[r2SCAN meta-GGA] WC in P-6m2, #187, freestanding 0.71-nm-thick (0001)-oriented thin film, 5 atomic layers, both faces W-terminated, with 6.8 H atoms/nm² adsorbed in an ordered layer on the top face, 300 K, current along [11-20] (remark: not checked against measurements): ballistic-limit G/W = 5.67 G₀/nm, area-normalized ballistic conductance = 0.618 ×10¹⁵ S/m², bulk-normalized ballistic conductance per area = 2.34, fraction of bulk conductivity at the same constant scattering time = 1.74, ballistic conductance ratio G/G_clean (same crystallographic direction) = 1.20
[HSE06 ΔSCF on r²SCAN+rVV10 geometries] bare, unpassivated (110) In0.5Ga0.5As, surface Ga atom (bonded to 3 As, and to F of the adsorbate; 0.5 Å below the adsorbate-free surface's top heavy atom) beside reacted SF6 (split into F3S (with no bond to the surface), F (on In), F (on As) and F (on Ga)), coverage 0.69 per nm² (remark: its lab check passed, but had no case like this; the alloy is an ordered stand-in; other products may be lower): Ga 2p3/2 CLS relative to the substrate component = 0.13 eV
[r²SCAN ΔSCF on r²SCAN+rVV10 geometries] hydroxylated monoclinic ZrO2(-111) surface (4.5 bridging OH/nm²), N atom (in C2H6NZr; bonded to 2 C and Zr) of the adsorbed product of the step O-H* + (O)2Zr(NMe2)2* → (O)3Zr(NMe2)* + HNMe2 (earlier: Zr(NMe2)4 binds at O-H and loses NMe2 as HNMe2, then the grafted group loses NMe2 as HNMe2 to another O-H), coverage 0.75 per nm² (remark: not checked against measurements; the product may have lower forms): core-level shift (CLS) of N 1s relative to N with 2 C and one Zr as bonded neighbours in the isolated Zr(NMe2)4 molecule = -0.88 eV, N 1s initial-state CLS (vs. N bonded to 2 C and Zr in gas-phase TDMAZr) = -0.09 eV, final-state (screening) part of the N 1s shift relative to N bonded to 2 C and Zr in gaseous Zr(NMe2)4 = -0.79 eV
[r²SCAN with HSE06 band edges] tetragonal BaTiO3, Gd_Ti center, in the growth that favours it most, with chemical potentials relative to the elements of -7.72 eV for Gd and -8.88 eV for Ti (remark: the perfect host is probably unstable at 0 K; the guest's 4f shell is frozen; not checked against measurements): energy of formation for net charge +1 with the electron chemical potential at the VBM = 1.48 eV, energy of formation for net charge -1 with the electron chemical potential at the VBM = 2.11 eV, defect formation energy with EF halfway between the VBM and CBM = 0.46 eV
[LAK on r²SCAN geometries] amorphous In-Ga-Zn oxide (In:Ga:Zn = 4:1:1), O atom (bonded to 3 In and 1 Ga; 2.47 Å from the defect) at an O vacancy (charge 0; the missing O was bonded to 4 In; nearest metals In at 1.8 Å, In at 2.0 Å, In at 2.4 Å, In at 2.7 Å and In at 3.6 Å) (remark: such values missed their lab check; a learned potential made the glass; it may ionize in a larger cell): nuclear quadrupole coupling constant C_Q of ¹⁷O = -1.83 MHz
[r2SCAN meta-GGA] monoclinic HfO2, nearest-neighbor Si_Hf–Ta_Hf pair, in its lowest form at each charge (remark: not checked against measurements): minimum eigenvalue of the elastic dipole tensor P(q = +1), electron chemical potential at the VBM (positive for a defect that expands the host) = -20.6 eV, median eigenvalue of Pij for q = +1 and EF = Ev (positive = lattice expansion) = -3.0 eV, most positive principal value of the elastic dipole tensor for charge state +1, Fermi level pinned at the VBM (positive for an expansive defect) = 0.3 eV
[LAK on r²SCAN geometries] amorphous oxide with a metal composition of In:Ga:Zn = 3:2:1, O atom (bonded to 3 In and 1 Ga; 2.72 Å from the defect) at an O vacancy holding two H (charge +2; as one H on metal and a hydroxyl; the missing O was bonded to 2 In and 1 Ga; nearest metals In at 2.0 Å, In at 2.1 Å, Ga at 2.8 Å, Ga at 3.0 Å and Ga at 3.4 Å) (remark: such values missed their lab check; a learned potential made the glass; the sign means little, as η is near 1): nuclear quadrupole coupling constant C_Q of ¹⁷O = 1.15 MHz
[HSE06 hybrid DFT] B-Nb2O5 in C2/c, #15, Ba_Nb center (remark: the host's gap is unsure): (3+/1+) charge transition level above the VBM = 1.27 eV, (3+/1+) charge transition level below the CBM = 2.81 eV, (1+/0) charge transition level above the VBM = 1.46 eV, (1+/0) charge transition level below the CBM = 2.62 eV, (0/1−) charge transition level above the VBM = 1.78 eV, (0/1−) charge transition level below the CBM = 2.30 eV